compound, space group, method, result
Ir3Ag, Cmmm, MACE-MPA-0 (machine-learned potential), E_f 0.36 eV/atom
NiAgCu2, P4mm, EAM (force field), bulk modulus B_0 113 GPa